Ru_n cluster (n = 2) on Si(100)-(2×1) precovered with one NH2 + H pair per dimer, all NH2 on a single side of the dimer row, lowest-energy isomer located, incl. any surface reaction by DFT (PBEsol) (remark: the same calculation in r2SCAN+rVV10 missed its lab check; an atom lies within the surface; it reacts with the surface, and a lower structure may well be missing) → E_f/atom, referenced to the bulk metal 1.41 eV, Eb/n relative to isolated gas-phase atoms (positive = bound) 6.36 eV